Task: estimate the r²SCAN result for monoclinic ScNb in P21/m, No. 11.
Answer: Vzz(Sc) 1.70 ×10²¹ V/m², ηQ(Sc) 0.71, size of the Sc NMR quadrupolar coupling CQ 9.05 MHz, highest pure quadrupole resonance frequency of scandium 1.84 MHz, Vzz(Nb) -3.69 ×10²¹ V/m² and ηQ(Nb) 0.11

Q: What does r2SCAN shifted to the HSE06 gap give for wurtz-stannite Cu2MgSiS4?
A: The long-wavelength limit of the optical refractive index n∞ is 2.39, the high-frequency relative permittivity is 5.69, the refractive index at 589 nm is 2.50, the long-wavelength birefringence is 0.057, the Δn(589 nm) is 0.071 and the Vd is 16.

Task: estimate the r²SCAN result for tetragonal Ho4NiB14 in P4/mnc, No. 128.
Answer: 11 component of the elastic stiffness tensor in Voigt notation 467 GPa, 12 component of the elastic stiffness tensor in Voigt notation 87.5 GPa, 13 component of the elastic stiffness tensor in Voigt notation 59.2 GPa, 33 component of the elastic stiffness tensor in Voigt notation 402 GPa, 44 component of the elastic stiffness tensor in Voigt notation 146 GPa and 66 component of the elastic stiffness tensor in Voigt notation 163 GPa

Q: What does r²SCAN give for chalcopyrite cadmium silicon diarsenide in I-42d, No. 122?
A: The B0 is 68 GPa.